First-principles data

At the DFT (PBEsol) level, triclinic Sr<sub>3</sub>Zn<sub>8</sub>Ga<sub>3</sub> (space group #2) shows a density of states within about 0.4 eV of the Fermi energy of 0.415 states/eV per atom. At the DFT (PBEsol) level, InGa2N2As (space group Imm2) shows a bulk modulus B<sub>0</sub> of 115 GPa. At the DFT (PBEsol) level, the (10-11) surface of PtAg2 (space group P-3m1) (9.2 Å film) shows a workfunction of 4.79 eV. At the r2SCAN+rVV10 level, a neutral vacancy on the Fe sublattice (V<sub>Fe</sub>) (site 1 of 6) in orthorhombic MnFe<sub>14</sub>Zn (space group #65) (relative to the pure elements, supercell of 32 atoms) (remark: doubtful: it includes the strain energy of another functional's geometry) shows a defect formation energy of 1.88 eV.